Calculated properties

β-Si₃N₄(0001) with 6.0 NH₂/nm² and 6.0 NH/nm², band of the antisymmetric N-H stretch of weakly hydrogen-bonded NH2 bonded to Si (one mode per cell) at the reacting site after the step N-H* + Hf(NMe2)4 → N-Hf(NMe2)3* + HNMe2, 1.5 nm² cell; rev-vdW-DF2 (remark: not checked against measurements; the product may have lower forms); I_IR per cell (E ⊥ surface): 0.6 km/mol